DFT results

According to CCSD(T)//PBE0-D3(BJ), the gas-phase reaction GaBr3 + H2O → GaBr2(OH) + HBr (remark: not checked against measurements) has a reaction enthalpy change, ΔH_rxn (298 K) of 60.1 kJ mol⁻¹.